Calculated properties

At the LDA level, InBiPCl (R3m, no. 160) (remark: doubtful: it includes the strain energy of another functional's geometry) shows a formation energy of -0.38 eV/atom.

According to PBE, a (111) film of YIn3 (about 11 Å thick, with lead in place of the outermost indium) has a calculated band gap of 0.00 eV.

At the PBE+D4 level, a sheet of Sb2SeTe2 (R3m) (1 layer) shows a formation energy of -0.08 eV/atom.

According to PBEsol, Ti3VSi2C2 (P3m1, no. 156) has a density of states within about 0.4 eV of the Fermi level of 0.453 states/eV per atom.

At the LDA level, ZnSb2 (Pa-3, no. 205) shows a formation energy of 0.12 eV/atom.

At the PBE level, barium disilicide (P6/mmm, no. 191) shows a density of states within about 0.2 eV of the Fermi level of 0.563 states/eV per atom and a mean Fermi velocity of 5.725 10⁵ m/s.

According to PET-OMat-S (machine-learned potential), Fe2Co3Cu3 (P4mm, no. 99) has a shear modulus (Hill average) of 64.41 GPa, a Young's modulus (Hill average) of 168.4 GPa, an elastic constant C11 of 195.3 GPa, an elastic constant C12 of 117.4 GPa, an elastic constant C13 of 128.2 GPa and an elastic constant C33 of 174.5 GPa.

At the PBE level, Al2PO5 (P-1, no. 2) shows a calculated band gap of 3.67 eV.